Calculated properties

gaseous La(SiMe3)Cl2⁺ (doublet, cation of: dichloro(trimethylsilyl)lanthanum) was studied in ωB97X-D3(BJ), where its Hirshfeld charge q(La) equals 0.97 e, its net Hirshfeld charge on the TMS ligand equals 0.52 e, its Hirshfeld charge per Cl atom equals -0.24 e, its Hirshfeld spin population on the La atom equals 0.27, its Hirshfeld spin population on the trimethylsilyl ligand equals 0.68 and its Hirshfeld spin population per Cl atom equals 0.02.